the gas-phase dissociative electron attachment e⁻ + MoMe(CO)3 → Mo(CO)3⁻ + CH3 was studied in CCSD(T)//ωB97X-D3(BJ) (remark: not checked against measurements), where its 0 K thermochemical threshold energy equals 0.24 eV.

Within r2SCAN-D4//ωB97X-D3(BJ), the gas-phase dissociative electron attachment e⁻ + SbH2(iPr) → SbH2 + iPr⁻ (remark: not checked against measurements) is found to have a 0 K thermochemical threshold energy of 2.28 eV.

Dicarbonyl(methylcyclopentadienyl)(nitrosyl)molybdenum adsorbed on a full inhibitor layer of (dimethylamino)trimethylsilane (bound by SiMe3(NMe2) → SiC5H14N* + ½ H2; 2.0 per nm²) on bare (110) face of molybdenum (1.54 nm² supercell, gas pressure 10 Pa) was studied in transition-state theory on r2SCAN+rVV10 (remark: not checked against measurements; it binds more strongly between the inhibitors; with estimated vibrations), where its log10 θ_eq of the intact molecule at 250 °C, neglecting reactions equals -9.7.

gaseous MoO2I2⁺ (doublet, cation of: diiododioxomolybdenum) was studied in ωB97X-D3(BJ), where its r(Mo-O) (center to ligand) equals 1.644 angstrom, its r(Mo-I) (center to ligand) equals 2.609 angstrom, its angle subtended at Mo by two I atoms equals 80 °, its smallest iodine–molybdenum–oxygen angle equals 116 °, its largest I–Mo–O bond angle equals 117 ° and its angle subtended at Mo by two O atoms equals 109 °.